Calculated properties

Dy2Fe12Al5 in R3m, No. 160 was studied in r2SCAN meta-GGA, where its formation energy equals -0.17 eV per atom.
Cd2ZnSe3 in Imm2, No. 44 was studied in r2SCAN+rVV10, where its formation energy equals -0.75 eV per atom.
Li5SbO5 in C2/m, No. 12 was studied in r2SCAN meta-GGA, where its formation energy equals -2.04 eV per atom.
Within r2SCAN meta-GGA, Ti5Sn2C3 in R-3m, No. 166 is found to have a formation energy of -0.85 eV per atom.
Within r2SCAN meta-GGA, CuMg2GaS4 in Pmn21 is found to have a formation energy of -1.16 eV per atom.
Mo2O5 in I-4, No. 82 was studied in r2SCAN+U, where its formation energy equals -1.91 eV per atom.
Y5SiTe5 in C2/m was studied in r2SCAN+rVV10, where its formation energy equals -1.56 eV per atom.
PbSc2O2 in I4/mmm, No. 139 was studied in r2SCAN+rVV10, where its formation energy equals -2.72 eV per atom.
SrTa4O11 in P6322, No. 182 was studied in r2SCAN+rVV10, where its formation energy equals -3.26 eV per atom.
Mg2Ru3O8 in C2/m, No. 12 was studied in r2SCAN meta-GGA, where its formation energy equals -1.64 eV per atom.
LuGa7(BF4)8 in I-42m, No. 121 was studied in r2SCAN meta-GGA, where its formation energy equals -2.64 eV per atom.
Within r2SCAN meta-GGA, BaZn3Sn in I4mm is found to have a formation energy of -0.35 eV per atom.